First-principles data

Q: What does DFT-PBEsol give for the Fe2Pt3Al(010) surface [No. 65] (5.8 Å thick)?
A: The surface energy is 2.1 J/m2.

Task: estimate the DFT (LDA) result for the PbFCl-type YOCl(100) surface (7.7 Å thick) (remark: doubtful: it includes the strain energy of another functional's geometry).
Answer: surface energy 0.9 J/m2

Task: estimate the MACE-MPA-0 (machine-learned potential) result for the Ba4SrAu(010) surface [No. 11] (16.7 Å thick).
Answer: surface energy 0.2 J/m2

Task: estimate the DFT-r2SCAN result for the (100) surface of MgZr3N4 [I4/mmm] (6.8 Å film).
Answer: surface energy 1.5 J/m2

Task: estimate the DFT-PBEsol result for the InAlPSb(010) surface [No. 9] (12.7 Å thick).
Answer: surface energy 0.6 J/m2

Q: What does GAM give for the (010) surface of Ni3Sn2Sb2 [Cm] (6.0 Å film) (remark: doubtful: it includes the strain energy of another functional's geometry)?
A: The surface energy is 0.8 J/m2.

Q: What does vdW-DF-C09 give for the Ca2IrZn6(0001) surface [No. 164] (6.0 Å thick) (remark: doubtful: it includes the strain energy of another functional's geometry)?
A: The surface energy is 1.4 J/m2.

Q: What does DFT-r2SCAN give for the (100) surface of Zn2CdTe3 [Cmc21] (6.6 Å film)?
A: The surface energy is 0.3 J/m2.